V_O + H near the interface of a-ZrO2 on a-SiO2, depth in a-ZrO2 = 0.3 Å, relative to interface 1 by HISS (remark: one site in one model; a metastable level in HSE06; the glass itself may hold the carrier; the same calculation in HSE06 missed its lab check) → (+1/0) charge transition level above the VBM of amorphous ZrO2 5.15 eV
α-cristobalite SiO2(101) with a single-silanol surface concentration of 4.9 × 10¹⁴ cm⁻², reaction Ge-O-H* + SiMe3(NMe2) → Ge-O-SiMe3* + HNMe2 (next cycle's ligand exchange; following O-H* + GeCl4 → O-GeCl3* + HCl and then O-GeCl3* + H2O → O-GeCl2(OH)* + HCl and then O-GeCl2(OH)* + H2O → O-GeCl(OH)2* + HCl and then O-GeCl(OH)2* + H2O → O-Ge(OH)3* + HCl; the grafted Ge is bonded to one O of the surface), periodic cell with a 1.63 nm² cross section by r2SCAN+rVV10 (remark: this method missed its lab check on barriers) → activation energy from the adsorbed state 0.59 eV, saddle-point energy relative to the reactant asymptote -0.40 eV, E(TS) − E(adsorbed products) 0.97 eV
amorphous In-Ga-O with In:Ga = 1:2, O atom (bonded to 1 In and 2 Ga; 2.83 Å from the defect) at interstitial H (charge +1; as a hydroxyl; nearest metals Ga at 2.4 Å, In at 2.6 Å, In at 2.7 Å, In at 2.9 Å and Ga at 3.1 Å) by DFT (r2SCAN) (remark: such values missed their lab check; a learned potential made the glass; the sign means little, as η is near 1) → ¹⁷O NMR quadrupolar coupling parameter C_Q -4.53 MHz, asymmetry parameter of the nuclear quadrupole interaction 0.97
the gas-phase ligand exchange Si(CH3)3(OCH3) + Al(CH3)3 → Si(CH3)4 + Al(CH3O)(CH3)2 by transition-state theory with Eckart tunneling on r2SCAN-D4//ωB97X-D3(BJ) (remark: not checked against measurements) → decadic logarithm of the reaction rate constant in cm³ per molecule per second at 100 °C in the high-pressure limit -23.2, decadic logarithm of the reaction rate constant in cm³ per molecule per second at 200 °C in the high-pressure limit -21.8, decadic logarithm of the reaction rate constant in cm³ per molecule per second at 300 °C in the high-pressure limit -20.8, decadic logarithm of the reaction rate constant in cm³ per molecule per second at 400 °C in the high-pressure limit -20.1